First-principles data

- Al2LuLaO6 (P-3m1, #164): DD-r2SCANH onset of strong absorption (10 per μm) 7.221 eV, reflectance at 589 nm 9.189 %, refractive index at 589 nm 1.870, extinction coefficient at 589 nm 0.000, refractive index at 193 nm 2.181, extinction coefficient at 193 nm 0.002
- KBrI6 (R-3m, #166): DD-RSH-CAM onset of strong absorption (10 per μm) 2.750 eV, reflectance at 589 nm 21.22 %, refractive index at 589 nm 2.708, refractive index at 193 nm 1.647, extinction coefficient at 193 nm 0.135
- ordered Ti0.5Zr0.5S1.75Se0.25 (P3m1, #156): HSE06+D3(BJ) onset of strong absorption (10 per μm) 1.774 eV, reflectance at 589 nm 38.64 %, refractive index at 589 nm 4.118, extinction coefficient at 589 nm 0.808, refractive index at 193 nm 2.029, extinction coefficient at 193 nm 1.836
- ZnCu2GeS4 (Ama2, #40), -3% biaxial strain in (001), no Poisson relaxation: r2SCAN meta-GGA onset of strong absorption (10 per μm) 1.910 eV, reflectance at 589 nm 27.16 %, refractive index at 589 nm 3.086, extinction coefficient at 589 nm 0.502, refractive index at 193 nm 2.697, extinction coefficient at 193 nm 1.547 [experiment: unstrained ZnCu2GeS4 (phase not stated): refractive index = 2.65 (at 886 nm, at photon energy 1.4 eV)]
- GaAl2B2As5 (R3m): r2SCAN meta-GGA onset of strong absorption (10 per μm) 2.551 eV, reflectance at 589 nm 32.22 %, refractive index at 589 nm 3.619, extinction coefficient at 589 nm 0.159, refractive index at 193 nm 1.623, extinction coefficient at 193 nm 2.928
- InAl3BP5 (R3m): DFT (PBEsol) onset of strong absorption (10 per μm) 2.776 eV, reflectance at 589 nm 32.71 %, refractive index at 589 nm 3.667, extinction coefficient at 589 nm 0.137, refractive index at 193 nm 1.322, extinction coefficient at 193 nm 2.765
- MgTe (P4_2/mnm, #136), [100] axis strained uniaxially by -1%: DFT (PBEsol) onset of strong absorption (10 per μm) 3.299 eV, reflectance at 589 nm 21.06 %, refractive index at 589 nm 2.696, extinction coefficient at 589 nm 0.000, refractive index at 193 nm 1.415, extinction coefficient at 193 nm 2.324
- MgSiO3 post-perovskite (Cmcm, #63): PBE0 onset of strong absorption (10 per μm) 8.869 eV, reflectance at 589 nm 6.578 %, refractive index at 589 nm 1.690, extinction coefficient at 589 nm 0.000, refractive index at 193 nm 1.802, extinction coefficient at 193 nm 0.000 [experiment: MgSiO3 (phase not stated): refractive index = 1.65 (at 589 nm)]